First-principles data

compound & symmetry & system & functional & independent-particle refractive index in the long-wavelength limit & Δn(ω→0) in the IPA \\
\hline
La₂S₂Se & Pnma & gap: G0W0, wavelength: 589, thickness: 500 & r2SCAN with independent particles and G0W0's gap, at long wavelengths & 2.61 & 0.066 \\